Computed values

formula  space group  case  functional  result
Mg3As2  Ia-3  -  r2SCAN+rVV10  bulk modulus 56 GPa
Ca4Au5Ge3(001) surface  Cm, no. 8  -  BEEF-vdW, on RPBE's structures  adsorption energy of H by BEEF-vdW 0.14 eV; adsorption energy of OOH by BEEF-vdW 1.99 eV; adsorption energy of H less that of OOH by BEEF-vdW -1.86 eV
YNi2B2  C2/c, no. 15  -  r2SCAN  density 6.30 g/cm³; energy above competing phases -39 meV/atom; cohesive energy 5.76 eV/atom; states at Fermi level 0.44 per eV per atom
1T-CrTe2  -  orbitals: Cr Te  r2SCAN+rVV10  depth of a free layer's highest filled level below the vacuum's 5.54 eV; step in the vacuum level across a free layer 0.00 eV; calculated excess of a free layer's band gap over the crystal's 0.00 eV; net moment of a free layer 21.4 μB per nm²; exfoliation energy 27.5 meV/Å²